Simulation summary

According to r²SCAN, a neutral missing nitrogen atom (next to 3 Cr) in HfNbCrN3 in #156 (supercell size: 24 atoms, reference: pure elements) (remark: doubtful: it includes the strain energy of another functional's geometry) has a ΔE_f of -0.7 eV.
According to PET-OMat-S (machine-learned potential), a neutral S vacancy (site 2 of 3) in a sheet of WSSe (27-atom cell, from the pure elements) has a ΔE_f of 3.1 eV.
At the r2SCAN+rVV10 level, a neutral missing tellurium atom (next to 2 Mg and 2 Zn) in MgZn2Te3 in #44 (supercell size: 30 atoms, reference: pure elements) shows a ΔE_f of 3.5 eV.
At the DFT-LDA level, a neutral missing iron atom in YScFe4 in #216 (supercell size: 24 atoms, reference: pure elements) (remark: doubtful: it includes the strain energy of another functional's geometry) shows a ΔE_f of 2.6 eV.
At the r²SCAN level, a neutral missing oxygen atom (next to 1 Al) in Al4SnO8 in #12 (supercell size: 26 atoms, reference: pure elements) (remark: doubtful: it includes the strain energy of another functional's geometry) shows a ΔE_f of 5.4 eV.
According to r²SCAN, a neutral copper interstitial defect in GaBP2 in #160 (biaxially strained by +1% in the (0001) plane ({111} in cubic notation), cell of 28 atoms, elemental reference states) (remark: doubtful: it includes the strain energy of another functional's geometry) has a ΔE_f of 2.2 eV.
According to GGA-PBEsol, a neutral missing aluminum atom in Tc2Al in #139 (aluminum-rich, 27 atoms/cell) has a ΔE_f of 3.4 eV.
At the GGA-PBEsol level, a neutral missing gold atom (site 3 of 3) in Au5CuSn6 in #164 (supercell size: 36 atoms, reference: pure elements) shows a ΔE_f of 0.6 eV.
At the SevenNet-0 (machine-learned potential) level, a neutral missing arsenic atom (site 4 of 6) in Ga4ScAlAs6 in #8 (supercell size: 36 atoms, reference: pure elements) shows a ΔE_f of 2.2 eV.
At the SevenNet-0 (machine-learned potential) level, a neutral missing arsenic atom (site 1 of 3) in Al5PAs3Sb in #160 (supercell size: 70 atoms, reference: pure elements) shows a ΔE_f of 3.3 eV.
According to MACE-MPA-0 (machine-learned potential), a neutral cesium-on-iodine antisite in NaCl-type CsI (cesium-rich, 32 atoms/cell) has a ΔE_f of 0.8 eV.
At the GGA-PBE level, a neutral indium-on-scandium antisite in In2ScAlO4 in #164 (supercell size: 32 atoms, reference: pure elements) shows a ΔE_f of 5.4 eV.